Computed values

r2SCAN meta-GGA predicts that GaCuCoRu (space group P4mm, No. 99) has a single-crystal elastic constant C13 of 168.3 GPa, a single-crystal elastic constant C33 of 241.6 GPa, a single-crystal elastic constant C44 of 134.8 GPa, a maximum phonon frequency at Γ (simulation cell) of 249.1 cm-1, a largest atomic spin magnetic moment of 1.447 μ_B and an isotropic Poisson ratio (VRH) of 0.324.

PET-OMat-S (machine-learned potential) predicts that argutite (germanium oxide) has a single-crystal elastic constant C13 of 145.8 GPa, a single-crystal elastic constant C33 of 490.1 GPa and a single-crystal elastic constant C44 of 133.7 GPa. When it is measured, the C13 is 187.4 GPa (rutile structure, 298 K), the C33 is 599.4 GPa (rutile structure, 298 K) and the C44 is 161.5 GPa (rutile structure, 298 K).

rVV10 gives VHfTe4 (space group P-3m1, No. 164) ((2+2) SL) a single-crystal elastic constant C13 of 17.78 GPa, a single-crystal elastic constant C33 of 49.12 GPa, a single-crystal elastic constant C44 of 15.51 GPa, a largest atomic spin magnetic moment of 1.520 μ_B and an isotropic Poisson ratio (VRH) of 0.303.

DFT (PBEsol) predicts that Al2Np (space group P6/mmm, No. 191) has a single-crystal elastic constant C13 of 51.73 GPa, a single-crystal elastic constant C33 of 141.0 GPa, a single-crystal elastic constant C44 of 93.90 GPa, a maximum phonon frequency at Γ (simulation cell) of 309.1 cm-1, a largest atomic spin magnetic moment of 3.105 μ_B and an isotropic Poisson ratio (VRH) of 0.225. In the lab, Al2Np (cubic Laves phase (MgCu2 type), Fd-3m) shows an ordered moment of 1.5 μB (for Np, neutron diffraction or Mössbauer).